{"formula": "TlSr2YCu2O7", "sg": "Pmm2", "xc": "r²SCAN", "formation energy [eV per atom]": -2.11}
{"formula": "AuSnAsTe3", "sg": "P21/m, #11", "xc": "r²SCAN+rVV10", "electron density of states mass [m_e]": 0.57, "effective density of conduction states at 300 K [per cm³]": 1.1e+19, "distance to the next conduction band [eV]": 0.49, "hole mass [m_e]": 0.30, "hole density of states mass [m_e]": 1.4, "effective density of valence states at 300 K [per cm³]": 4.2e+19}
{"formula": "Ca2LaCu9", "sg": "R-3m, #166", "xc": "r²SCAN", "plasma frequency [eV]": 3.61, "rms Fermi velocity [×10⁵ m/s]": 3.98, "resistivity times mean free path [×10⁻¹⁶ Ω m²]": 16.8, "lowest plasma frequency [eV]": 3.43, "highest plasma frequency [eV]": 3.97, "resistivity times mean free path along best axis [×10⁻¹⁶ Ω m²]": 15.1}
{"formula": "Na2LiHgF6", "sg": "P1, #1", "xc": "r²SCAN", "effective density of valence states at 300 K [per cm³]": 1.4e+20, "distance to the next valence band of its spin [eV]": 0.76, "distance to the valence top of the other spin [eV]": 0.20}